First-principles data

compound & system & theory & remark & result \\
\hline
isolated neutral Si–K diatomic system & state: lowest found, ratio: interaction energy / unscreened nuclear repulsion energy & scalar-relativistic r2SCAN & not checked against measurements & screening function χ at an internuclear separation of 0.15 Å 0.374; screening function χ at an internuclear separation of 0.2 Å 0.286; screening function χ at an internuclear separation of 0.25 Å 0.226; screening function χ at an internuclear separation of 0.3 Å 0.185; screening function χ at an internuclear separation of 0.35 Å 0.156; screening function χ at an internuclear separation of 0.4 Å 0.127 \\
isolated neutral Hf–W diatomic system & state: lowest found, ratio: interaction energy / unscreened nuclear repulsion energy & scalar-relativistic r2SCAN & not checked against measurements; lacks spin-orbit coupling, which matters here & screening function χ at an internuclear separation of 1.1 Å 0.00218; screening function χ at an internuclear separation of 1.2 Å 0.00143; screening function χ at an internuclear separation of 1.3 Å 0.000919; screening function χ at an internuclear separation of 1.4 Å 0.000576; screening function χ at an internuclear separation of 1.5 Å 0.000346; screening function χ at an internuclear separation of 1.6 Å 0.000192 \\
isolated neutral Kr–Nb diatomic system & state: lowest found, ratio: interaction energy / unscreened nuclear repulsion energy & scalar-relativistic r2SCAN & not checked against measurements & screening function χ at an internuclear separation of 1.3 Å 0.00367; screening function χ at an internuclear separation of 1.4 Å 0.00270; screening function χ at an internuclear separation of 1.5 Å 0.00198; screening function χ at an internuclear separation of 1.6 Å 0.00144; screening function χ at an internuclear separation of 1.8 Å 0.000739; screening function χ at an internuclear separation of 2 Å 0.000352 \\
isolated neutral V–Ru diatomic system & state: lowest found, ratio: interaction energy / unscreened nuclear repulsion energy & scalar-relativistic r2SCAN & not checked against measurements & screening function χ at an internuclear separation of 0.6 Å 0.0392; screening function χ at an internuclear separation of 0.7 Å 0.0253; screening function χ at an internuclear separation of 0.8 Å 0.0160 \\
isolated neutral Br–Kr diatomic system & state: lowest found, ratio: interaction energy / unscreened nuclear repulsion energy & scalar-relativistic r2SCAN & not checked against measurements & screening function χ at an internuclear separation of 2.2 Å 0.000254; screening function χ at an internuclear separation of 2.4 Å 0.000117; screening function χ at an internuclear separation of 2.6 Å 4.55e-05; screening function χ at an internuclear separation of 2.8 Å 1.12e-05; screening function χ at an internuclear separation of 3 Å -3.66e-06 \\
isolated neutral Ru–Ba diatomic system & state: lowest found, ratio: interaction energy / unscreened nuclear repulsion energy & scalar-relativistic r2SCAN & not checked against measurements & screening function χ at an internuclear separation of 0.35 Å 0.0893; screening function χ at an internuclear separation of 0.4 Å 0.0706; screening function χ at an internuclear separation of 0.45 Å 0.0573; screening function χ at an internuclear separation of 0.5 Å 0.0472; screening function χ at an internuclear separation of 0.6 Å 0.0320; screening function χ at an internuclear separation of 0.7 Å 0.0216 \\
isolated neutral P–Cd diatomic system & state: lowest found, ratio: interaction energy / unscreened nuclear repulsion energy & scalar-relativistic r2SCAN & not checked against measurements & screening function χ at an internuclear separation of 2 Å 0.000191; screening function χ at an internuclear separation of 2.2 Å 3.04e-05; screening function χ at an internuclear separation of 2.4 Å -7.7e-05; screening function χ at an internuclear separation of 2.6 Å -0.000111 \\
isolated neutral Xe–Xe diatomic system & state: lowest found, ratio: interaction energy / unscreened nuclear repulsion energy & scalar-relativistic r2SCAN & this method missed its lab check on noble gases' repulsion below 80 eV & screening function χ at an internuclear separation of 2.4 Å 0.000337; screening function χ at an internuclear separation of 2.6 Å 0.000209; screening function χ at an internuclear separation of 2.8 Å 0.000126; screening function χ at an internuclear separation of 3 Å 7.38e-05; screening function χ at an internuclear separation of 3.25 Å 3.59e-05; screening function χ at an internuclear separation of 3.5 Å 1.62e-05 \\